Crystal, Case, Method, Remark, Result
(0001) surface of ruthenium carrying 4.0 I per nm² on the terrace, "etch step *RuI + *I → RuI2(g) (the Ru is an adatom, and takes I from the terrace), in-plane supercell area: 1.01 nm2", RPBE//r2SCAN+rVV10, not checked against measurements; its electronic state is in doubt; the open-shell product is less sure, reaction energy including product desorption 3.75 eV; desorption energy of the volatile product 3.58 eV
reaction acac* → CH3C(CH)O* + CH3CO* on Ir(100), acac: acetylacetonate, optB88-vdW//rev-vdW-DF2, not checked against measurements, reaction energy with each species adsorbed separately -0.71 eV
(10-10)-oriented β-Si3N4 covered by NH2 and NH species at respective areal densities of 4.5 and 4.5 per nm², "etch step (*N)3Si(NH2) + HCl(g) → (*N)2SiCl(NH2) + *NH (HCl breaking the Si-N back bond), lateral cell size: 1.32 nm²", HSE06-D3(BJ)//r2SCAN+rVV10 with a CCSD(T) cluster correction, not checked against measurements, product energy minus the sum of the isolated reactant energies 0.59 eV
ZnF2(110) with one added ZnF2 unit, "ligand transfer F* + BCl3 → Cl* + BFCl2, which hands Cl to the added Zn atom (originally bonded to 5 F), in-plane supercell area: 1.65 nm2", HSE06-D3(BJ)//r2SCAN+rVV10, not checked against measurements; the product has a lower form, ΔE (separated reactants → separated products) -0.79 eV; desorption energy of the volatile product 0.69 eV
Si(110) surface with each topmost Si atom bonded to one H atom, "etch step (*Si)(*SiH)2SiH + F2(g) → (*Si)(*SiH)2SiF + HF(g) (F2 replacing H), lateral cell size: 1.25 nm²", HSE06-D3(BJ)//r2SCAN+rVV10 with a ωB97M-V cluster correction, not checked against measurements; the molecule's second half may instead land elsewhere or escape, adsorbed product complex energy with respect to the isolated reactants -6.83 eV; desorption energy E_des of the volatile product 0.10 eV
decomposition of surface-bound BH3 to surface-bound BH2 and H on Mo(321) with 3.0 coadsorbed (CH3)3CN per nm², periodic surface cell of 1.67 square nanometres, RPBE//rev-vdW-DF2, not checked against measurements; the layer rearranges into a lower form than its reference; the layer has a lower arrangement that the search missed; the search may have missed a lower arrangement of the layer, reaction energy with each species adsorbed separately -0.73 eV
reaction N2H4* + Cl* → NH2NH* + HCl* on Rh(211) precovered with 5.6 Cl per nm², periodic surface cell of 1.07 square nanometres, r2SCAN+rVV10//rev-vdW-DF2, not checked against measurements; the slab's lower magnetic state isn't used, reaction energy with each species adsorbed separately 0.80 eV
reaction CoCl2* → CoCl* + Cl* on Al/Co-terminated CoAl(110) precovered with 6.6 Cl per nm², periodic surface cell of 0.91 square nanometres, rev-vdW-DF2, this method puts whole depositions too far uphill, reaction energy with each species adsorbed separately 0.22 eV
"SiI2N(C(CH3)(NCH3))(CH3)* → Me-amd* + SiI2* over NiSi(010), Ni/Si termination, axes b < a < c", "Me-amd: N,N'-dimethylacetamidinate", optB88-vdW//rev-vdW-DF2, not checked against measurements, reaction energy with each species adsorbed separately -0.79 eV
AlCl2I* → AlCl2* + I* on the Al-terminated D0₂₃ ZrAl3(110) surface, -, r2SCAN+rVV10//rev-vdW-DF2, this method puts whole depositions too far uphill, reaction energy with each species adsorbed separately -0.09 eV
Al(N(CH3)2)2(ads) + CuCl(ads) → Al(N(CH3)2)2Cl(ads) + Cu(ads) on θ-CuAl2(101) with mixed Al/Cu termination, -, RPBE//rev-vdW-DF2, this method puts whole depositions too far uphill, reaction energy with each species adsorbed separately -0.60 eV
"SiH4(ads) → SiH3(ads) + H(ads) on NiSi2(111) (Si termination, Cl precoverage 7.8 nm⁻²)", periodic surface cell of 1.15 square nanometres, optB88-vdW//rev-vdW-DF2, "not checked against measurements; the surface itself rearranges; the layer rearranges into a higher form than its reference, and a lower one may exist", reaction energy with each species adsorbed separately 1.11 eV